Computed values

C:H glass (60 at.% C and 40 at.% H, 1.888 g/cc); r²SCAN+rVV10 (remark: a learned potential made the glass); Young's modulus E: 130 GPa; ⟨CN⟩: 3.31; average bond length: 1.449 Å; formation energy: 0.155 eV per atom; calculated pressure: 7.8 GPa
SiCN:H glass (17 at.% Si, 64 at.% C, 5 at.% N and 14 at.% H, 2.744 g/cc); r²SCAN+rVV10 (remark: a learned potential made the glass); Young's modulus E: 308 GPa; ⟨CN⟩: 3.57; average bond length: 1.651 Å; formation energy: 0.283 eV per atom; calculated pressure: 10 GPa
SiC:H glass (52 at.% Si, 22 at.% C and 26 at.% H, 1.970 g/cc); r²SCAN+rVV10 (remark: a learned potential made the glass); Young's modulus E: 84.1 GPa; average bond length: 2.107 Å; formation energy: 0.176 eV per atom; calculated pressure: -1.9 GPa
C:H glass (57 at.% C and 43 at.% H, 1.679 g/cc); r²SCAN+rVV10 (remark: a learned potential made the glass); Young's modulus E: 83.0 GPa; ⟨CN⟩: 3.30; average bond length: 1.444 Å; formation energy: 0.0996 eV per atom; calculated pressure: 4.1 GPa
amorphous C48Si24H17N11 at 2.018 g/cm³; r²SCAN+rVV10 (remark: a learned potential made the glass); Young's modulus E: 126 GPa; ⟨CN⟩: 3.39; average bond length: 1.729 Å; formation energy: 0.122 eV per atom; calculated pressure: -2.5 GPa
amorphous Si36N35C29 at 2.756 g/cm³; r²SCAN+rVV10 (remark: a learned potential made the glass); Young's modulus E: 241 GPa; ⟨CN⟩: 3.42; average bond length: 1.738 Å; formation energy: -0.395 eV per atom; calculated pressure: -3.3 GPa
Si:H glass (73 at.% Si and 27 at.% H, 2.134 g/cc); r²SCAN+rVV10 (remark: a learned potential made the glass); Young's modulus E: 83.8 GPa; ⟨CN⟩: 3.99; average bond length: 2.336 Å; formation energy: 0.217 eV per atom; calculated pressure: 2.7 GPa
amorphous Si46H30C24 at 1.954 g/cm³; r²SCAN+rVV10 (remark: a learned potential made the glass); Young's modulus E: 79.2 GPa; average bond length: 2.044 Å; formation energy: 0.126 eV per atom; calculated pressure: -2.5 GPa
C:H glass (71 at.% C and 29 at.% H, 1.997 g/cc); r²SCAN+rVV10 (remark: a learned potential made the glass); Young's modulus E: 175 GPa; ⟨CN⟩: 3.27; average bond length: 1.465 Å; formation energy: 0.284 eV per atom; calculated pressure: 3.1 GPa
C:H glass (58 at.% C and 42 at.% H, 1.624 g/cc); r²SCAN+rVV10 (remark: a learned potential made the glass); Young's modulus E: 81.3 GPa; ⟨CN⟩: 3.28; average bond length: 1.440 Å; formation energy: 0.118 eV per atom; calculated pressure: 3.0 GPa
SiN:H glass (84 at.% Si, 8 at.% N and 8 at.% H, 2.337 g/cc); r²SCAN+rVV10 (remark: a learned potential made the glass); Young's modulus E: 117 GPa; ⟨CN⟩: 3.92; average bond length: 2.278 Å; formation energy: 0.117 eV per atom; calculated pressure: 0.38 GPa
SiBO glass (atomic ratio Si:B:O = 53:40:7, 2.314 g/cc); r²SCAN+rVV10 (remark: a learned potential made the glass); Young's modulus E: 139 GPa; ⟨CN⟩: 4.42; average bond length: 2.049 Å; formation energy: 0.0260 eV per atom; calculated pressure: -2.0 GPa
Si:H glass (95 at.% Si and 5 at.% H, 2.243 g/cc); r²SCAN+rVV10 (remark: a learned potential made the glass); Young's modulus E: 110 GPa; average bond length: 2.362 Å; formation energy: 0.263 eV per atom; calculated pressure: -0.60 GPa
amorphous Si52C23H18B7 at 1.902 g/cm³; r²SCAN+rVV10 (remark: a learned potential made the glass); Young's modulus E: 85.1 GPa; average bond length: 2.082 Å; formation energy: 0.275 eV per atom; calculated pressure: -3.8 GPa
SiN0.667 glass (2.550 g/cc); r²SCAN+rVV10 (remark: a learned potential made the glass); Young's modulus E: 167 GPa; ⟨CN⟩: 3.55; average bond length: 1.959 Å; formation energy: -0.615 eV per atom; calculated pressure: -3.4 GPa
C:H glass (63 at.% C and 37 at.% H, 2.236 g/cc); r²SCAN+rVV10 (remark: a learned potential made the glass); Young's modulus E: 265 GPa; ⟨CN⟩: 3.52; average bond length: 1.493 Å; formation energy: 0.217 eV per atom; calculated pressure: 15 GPa